First-principles data

Q: What does r2SCAN+U give for Ba3MnTi2O9 (P63mc)?
A: The mean Bader charge (Ba) is 1.60 e, the mean Bader charge (Mn) is 1.96 e, the mean Bader charge (Ti) is 2.34 e and the mean Bader charge (O) is -1.27 e.

Q: What does r2SCAN+rVV10 give for yttrium sesquibromide (#12)?
A: The nearest neighbours (Y–Br) is 2.85 Å.

Task: estimate the r2SCAN meta-GGA result for As2O8PuTl (#12).
Answer: volume 17.6 Å³/atom

Q: What does r2SCAN meta-GGA give for NiSc2Zn (#123)?
A: The states at the Fermi level is 0.68 per eV per atom.

Q: What does r2SCAN meta-GGA give for B2Se4Sr (#14)?
A: The mean Bader charge (Sr) is 1.56 e, the mean Bader charge (B) is 0.86 e and the mean Bader charge (Se) is -0.82 e.

Q: What does r2SCAN meta-GGA give for Mo2OsB2 (Pnnm)?
A: The mean Bader basin volume (Mo) is 12.1 Å³, the mean Bader basin volume (Os) is 16.2 Å³ and the mean Bader basin volume (B) is 7.6 Å³.

Q: What does r2SCAN meta-GGA give for As3Ni2Sr3 (#63)?
A: The theoretical band gap is 0.00 eV.

Q: What does r2SCAN meta-GGA give for Ag4Au3Ga (#71)?
A: The mean Bader charge (Ag) is 0.11 e, the mean Bader charge (Au) is -0.32 e and the mean Bader charge (Ga) is 0.51 e.

Task: estimate the r2SCAN meta-GGA result for Ba2In12Pt7 (#174).
Answer: energy of formation -0.67 eV/atom

Task: estimate the HSE06 hybrid DFT result for Cl4ScTl (#13).
Answer: theoretical least direct gap 4.54 eV, theoretical band gap with spin-orbit coupling 4.33 eV and theoretical least direct gap with spin-orbit coupling 4.42 eV

Q: What does r2SCAN+rVV10 give for BeCl4GaLi (#11)?
A: The quadrupole coupling size (Be) is 0.076 MHz, the highest NQR line (Be) is 0.039 MHz, the field gradient Vzz (Ga) is -1.68 ×10²¹ V/m², the field gradient's asymmetry (Ga) is 0.20, the quadrupole coupling size (Ga) is 6.95 MHz and the highest NQR line (Ga) is 3.50 MHz.

Task: estimate the r2SCAN+rVV10 result for F6PaPd (#2).
Answer: energy above hull 130 meV/atom, cohesive energy 5.25 eV/atom, density 6.38 g/cm³ and formation energy with spin-orbit coupling -3.183 eV/atom